Calculated properties

Within HISS, the point defect Cu_{Ti} in rutile TiO2 in P4_2/mnm (N↑ − N↓ equivalent to 5 μB at q = +2 and 4 μB at q = +1, higher-lying local minimum at q = +1) (remark: the same atoms are lower as another defect; depends on the cell's size; from an extrapolated curve; such values missed their lab check) is found to have an E(q = +2, Req of q = +1) − E(q = +2, Req of q = +2) of 1.37 eV and a S (q = +2, from the q = +1 geometry) of 36. The Zn_{Si}-O_{i} complex in diamond cubic Si (N↑ − N↓ equivalent to 0 μB at q = 0 and 1 μB at q = -1, higher-lying local minimum at q = 0) was studied in HISS (remark: such values missed their lab check), where its E(q = 0, Req of q = -1) − E(q = 0, Req of q = 0) equals 0.38 eV, its S (q = 0, from the q = -1 geometry) equals 26, its effective phonon energy at charge 0, 0/-1 configuration coordinate equals 14 meV, its E(q = -1, Req of q = 0) − E(q = -1, Req of q = -1) equals 0.41 eV, its S (q = -1, from the q = 0 geometry) equals 25 and its effective phonon energy at charge -1, 0/-1 configuration coordinate equals 16 meV. Within DD-r2SCAN, the Mg_{Ga}-V_{Ga} complex in β-Ga2O3 in C2/m (Ga sites with 4 O ligands, mean bond length 1.84 Å, and 6 O ligands, mean bond length 2.00 Å, net spin moment 2 μB when the charge is -2 and 1 μB when it is -3, metastable geometry at charge -3) (remark: the pair isn't bound at some charges; its two charges lie on unlike sites; such values missed their lab check) is found to have an E(q = -2, Req of q = -3) − E(q = -2, Req of q = -2) of 1.34 eV, a S (q = -2, from the q = -3 geometry) of 31, an effective phonon energy at charge -2, -2/-3 configuration coordinate of 38 meV, an E(q = -3, Req of q = -2) − E(q = -3, Req of q = -3) of 1.38 eV, a S (q = -3, from the q = -2 geometry) of 30 and an effective phonon energy at charge -3, -2/-3 configuration coordinate of 41 meV. Within DD-r2SCAN, the V_{N}-H_{i} complex in beta-Si3N4 (N sublattice position coordinated by 3 Si atoms, mean separation 1.74 Å, total spin magnetization 1 μB (charge state -1), 0 μB (charge state -2), metastable state of the -1 defect) (remark: one charge is never the lowest (negative U); such values missed their lab check) is found to have an E(q = -1, Req of q = -2) − E(q = -1, Req of q = -1) of 1.06 eV, a S (q = -1, from the q = -2 geometry) of 20, an effective phonon energy at charge -1, -1/-2 configuration coordinate of 45 meV, an E(q = -2, Req of q = -1) − E(q = -2, Req of q = -2) of 1.13 eV, a S (q = -2, from the q = -1 geometry) of 19 and an effective phonon energy at charge -2, -1/-2 configuration coordinate of 53 meV.